HSE06//r2SCAN+rVV10 gives an initially adsorbate-free β-Si3N4(0001) surface in a rearranged configuration, with N atoms replaced at an areal density of 0.7 nm⁻², each by 3 Br (simulation cell with a 1.50 nm² cross-section parallel to the surface) (remark: a rebuilt layer, which a real surface needn't reach) a highest occupied state of the slab's upper half relative to the vacuum level of -7.10 eV and a conduction band edge of the slab's upper half on the absolute (vacuum) scale of -3.08 eV.